First-principles data

Calculations on TmFePd6 (P4/mmm) with r2SCAN yield a density of 11.54 g/cm³, an energy above competing phases of 26 meV/atom and a states at Fermi level of 0.55 per eV per atom.
With r2SCAN, we obtain for magnesium pyroarsenate (Fd-3m) a density of 4.88 g/cm³, an energy above competing phases of 132 meV/atom and a cohesive energy of 4.56 eV/atom. Experimentally, Mg2As2O7 (thortveitite type, C2/m) has a density of 3.982 g/cm³ (directly measured density).
Calculations on copper monosulfide (P-3m1) with r2SCAN+rVV10 yield a density of 4.66 g/cm³, a cohesive energy of 3.84 eV/atom and a states at Fermi level of 0.746 per eV per atom. Measurements on CuS (P63/mmc) find a density of 4.68 g/cm³ and a cohesive energy of 670.2 kJ/mol (298.15 K, atomisation enthalpy at 298 K).
Calculations on YCoRu (Imma) with r2SCAN yield a density of 8.22 g/cm³, an energy above competing phases of 7 meV/atom, a cohesive energy of 5.28 eV/atom and a states at Fermi level of 0.56 per eV per atom.
With r2SCAN, we obtain for RbSc3In3(NO2)F20 (P-1) a density of 3.56 g/cm³ and a cohesive energy of 4.70 eV/atom.
Calculations on AgTaSb2Te6 (P-3m1) with r2SCAN+rVV10 yield a density of 7.24 g/cm³, an energy above competing phases of 80 meV/atom, a cohesive energy of 3.34 eV/atom and a states at Fermi level of 0.34 per eV per atom.
Calculations on Cu3SF (Pnma) with r2SCAN+rVV10 yield a density of 6.22 g/cm³, an energy above competing phases of 102 meV/atom and a cohesive energy of 3.86 eV/atom.
With r2SCAN, we obtain for Tb2MgS4 (Pca21) a density of 5.10 g/cm³ and an energy above competing phases of 18 meV/atom. Experiment gives Tb2MgS4 (MnY2S4 type) a density of 5.15 g/cm³ (X-ray).
With r2SCAN+rVV10, we obtain for stannite CCdTS a density of 4.83 g/cm³, an energy above competing phases of 7 meV/atom and a cohesive energy of 3.70 eV/atom. Experiment gives it a density of 4.75 g/cm³ (tetragonal).
Calculations on RbAgSnBi2 (P3m1) with r2SCAN yield a density of 6.43 g/cm³, an energy above competing phases of 132 meV/atom, a cohesive energy of 2.37 eV/atom and a states at Fermi level of 0.45 per eV per atom.
With r2SCAN, we obtain for Hf3V6MnAl2 (P3m1) a density of 8.01 g/cm³, an energy above competing phases of 133 meV/atom, a cohesive energy of 4.89 eV/atom and a states at Fermi level of 0.90 per eV per atom.
With r2SCAN, we obtain for gallium (R-3m) (ISPIN = 1) a density of 6.05 g/cm³, a cohesive energy of 2.76 eV/atom and a states at Fermi level of 0.357 per eV per atom. When Ga (Cmce) is measured, the density is 5.904 g/cm³ (near STP) and the cohesive energy is 276 kJ/mol (heat of atomization).
Calculations on nickel titanium (Pnma) with r2SCAN yield a density of 6.62 g/cm³, an energy above competing phases of -31 meV/atom, a cohesive energy of 5.07 eV/atom and a states at Fermi level of 0.55 per eV per atom. Experimentally, TiNi (austenite, Pm-3m) has a density of 6.45 g/cm³ (typical value for wire).
Calculations on Ga8C (P63/mmc) with r2SCAN yield a density of 6.04 g/cm³, an energy above competing phases of 241 meV/atom, a cohesive energy of 3.13 eV/atom and a states at Fermi level of 0.26 per eV per atom.
Calculations on MgAl2SiO6 (Cmcm) with r2SCAN yield a density of 3.60 g/cm³, an energy above competing phases of 8 meV/atom and a cohesive energy of 6.24 eV/atom.
Calculations on Sc2Au3P4 (P-1) with r2SCAN+rVV10 yield a density of 7.43 g/cm³, an energy above competing phases of 224 meV/atom, a cohesive energy of 4.37 eV/atom and a states at Fermi level of 0.17 per eV per atom.
Calculations on MgW2O6 (C2/m) with r2SCAN+U yield a density of 7.35 g/cm³.
Calculations on Ni5GeO4(BO3)2 (Pnma) with r2SCAN+U yield a density of 5.46 g/cm³ and an energy above competing phases of -25 meV/atom.
Calculations on loellingite iron diarsenide with r2SCAN yield a density of 7.48 g/cm³, a cohesive energy of 3.61 eV/atom and a states at Fermi level of 0.07 per eV per atom. Measurements on it find a density of 7.47 g/cm³ (loellingite, 298 K).
Calculations on BeVS3 (C2221) with r2SCAN+rVV10 yield a density of 2.76 g/cm³, an energy above competing phases of 349 meV/atom and a cohesive energy of 4.39 eV/atom.
Calculations on W2O5 (Cmcm) with r2SCAN+U yield a density of 6.32 g/cm³ and an energy above competing phases of 239 meV/atom.
With r2SCAN+rVV10, we obtain for MgSb2SiTe6 (Pm) (ISPIN = 1) a density of 5.48 g/cm³, a cohesive energy of 2.96 eV/atom and a states at Fermi level of 0.057 per eV per atom.
Calculations on Ru2VO7 (Cc) with r2SCAN+rVV10 yield a density of 5.86 g/cm³, an energy above competing phases of 12 meV/atom and a cohesive energy of 5.44 eV/atom.
Calculations on CrVF8 (P-1) with r2SCAN+U+rVV10 yield a density of 3.32 g/cm³ and an energy above competing phases of 6 meV/atom.
Calculations on Li3NbO3 (Pmn21) with r2SCAN yield a density of 4.01 g/cm³, an energy above competing phases of 57 meV/atom and a cohesive energy of 5.10 eV/atom.
With r2SCAN, we obtain for MgZrN2 (R-3m) a density of 5.20 g/cm³, an energy above competing phases of 11 meV/atom and a cohesive energy of 5.84 eV/atom.
With r2SCAN+rVV10, we obtain for TiAuP (Pm) a density of 9.41 g/cm³, an energy above competing phases of 53 meV/atom, a cohesive energy of 4.93 eV/atom and a states at Fermi level of 0.37 per eV per atom.
Calculations on K3Tm(PO4)2 (P21/m) with r2SCAN yield a density of 4.15 g/cm³ and an energy above competing phases of -38 meV/atom.
With r2SCAN+rVV10, we obtain for GeTa2Te6 (P21/c) a density of 7.80 g/cm³, an energy above competing phases of 108 meV/atom, a cohesive energy of 4.20 eV/atom and a states at Fermi level of 0.19 per eV per atom.
With r2SCAN, we obtain for TcNi2B2 (C2/m) a density of 8.56 g/cm³, a cohesive energy of 5.86 eV/atom and a states at Fermi level of 0.539 per eV per atom.
Calculations on MnP-type vanadium arsenide with PBEsol yield a density of 7.11 g/cm³, an energy above competing phases of -7 meV/atom and a states at Fermi level of 0.46 per eV per atom. Experimentally, it has a density of 6.28 g/cm³.
With r2SCAN+U+rVV10, we obtain for Bi2VO4 (P1) a density of 7.76 g/cm³, an energy above competing phases of 60 meV/atom and a states at Fermi level of 0.05 per eV per atom.